## cubic Laves phase CuBe2
r2SCAN meta-GGA results
calculated density: 5.11 g cm⁻³
ΔE vs. competing phases: -32 meV/atom
cohesive energy: 3.98 eV/atom
DOS at the Fermi level: 0.14 per eV per atom

## La4Zn3O9 (P21/c)
DFT (PBEsol) results
calculated density: 6.00 g cm⁻³
ΔE vs. competing phases: 58 meV/atom

## ScTi2Sn (Cmcm), no spin
r²SCAN+rVV10 results
calculated density: 5.60 g cm⁻³
cohesive energy: 4.73 eV/atom
DOS at the Fermi level: 0.921 per eV per atom

## SrAu5In (#119)
r²SCAN+rVV10 results
calculated density: 13.83 g cm⁻³
ΔE vs. competing phases: -19 meV/atom
cohesive energy: 3.85 eV/atom
DOS at the Fermi level: 0.26 per eV per atom